hafnium(IV) oxide in #31, (100)-oriented surface, 5.1-Å-thick slab by HSE06 -> surface energy 2.01 J/m2
NiRu2Sc3 in #123, (110)-oriented surface, 6.7-Å-thick slab by PBEsol -> surface energy 2.06 J/m2
CaZn5Zr4 in #123, (110)-oriented surface, 9.5-Å-thick slab by vdW-DF-C09 -> surface energy 1.83 J/m2
PbCd2STe2 in P3m1, (11-20) surface, 7.0 Å film by PBEsol -> surface energy 0.23 J/m2